Simulation summary

Formula, Space group, System, Functional, Calculated band gap Eg [eV]
monoclinic Bi₄Au₃AgSr₄, "Cm, #8", -, DFT (r2SCAN), 0.0
monoclinic Mg₂CdTe₃, "Cc, #9", -, DD-PBE0, 2.8
trigonal PtNaRbC₂, "P3m1, #156", -, hybrid DFT (HSE06), 1.3
trigonal Pt₂ZrSSe₅, "P3m1, #156", "uniaxial ε_[0001] = +2.25%, ε⊥ = 0", MS-B86bl, 0.0
hexagonal sodium zinc antimonide, "P6₃/mmc, #194", -, TASK, 1.5
tetragonal Mg₂NaRbAs₂, "P4mm, #99", using the KNaMg₂As₂ cell parameters, WC, 0.9
cubic antiperovskite AlLa₃N, -, -, DFT (r2SCAN), 0.0
monoclinic TiB₃N₄, "Pm, #6", -, r²SCAN-L, 0.0
cubic SnZnRhRu, "F4̄3m, #216", -, SOGGA11, 0.0
Y2C3N6, C2/m, -4.5% biaxial strain in the (001) plane, HISS, 3.9
In4NP2As, P-4m2, -, DFT (r2SCAN), 0.0
trigonal PtZrS₃Te, "P3m1, #156", using the ZrHfS₃Te cell parameters, rVV10, 0.0
rhombohedral TiLa₂BaO₆, "R3, #146", -, PBEsol+U, 3.6
MgCN2, R-3m, +0.75% biaxial strain in the (0001) plane, HSE12, 5.6
cubic AuNiMg₂, "Fm3̄m, #225", -, hybrid DFT (HSE06), 0.0
orthorhombic Ir₂TaB₄, "Immm, #71", using the TaCo₂B₄ cell parameters, LAK, 0.0
Co2HfSi2, I4/mmm, -, HISS+SOC, 0.0
tetragonal BiKFr₂H₂F₄, "I4/mmm, #139", -, r²SCANh, 3.2
rhombohedral MgK₂C₂O₆, "R3̄m, #166", -, evGW0@PBEsol, 7.7
Au3P2, P-4m2, -, HSEsol, 0.0
TiZrSn2As2, P4mm, on the lattice of TiZrSn2Sb2, LDA (VWN), 0.0
tetragonal ZnAg₂Sc₃, "P4/mmm, #123", using the Sc₃Ni₂Zn cell parameters, DFT (r2SCAN), 0.0
rhombohedral TiAl₂BaO₆, "R3̄, #148", -, DFT (PBEsol), 3.3
rhombohedral Se₄O₉, "R3̄, #148", "(0001) biaxial strain, ε = -2%", DD-PBE0, 3.2